DFT-LDA run on Bi2ZnCaBa(100) in No. 36, t_film = 7.1 Å finished: valence band maximum below the vacuum level = 3.4 eV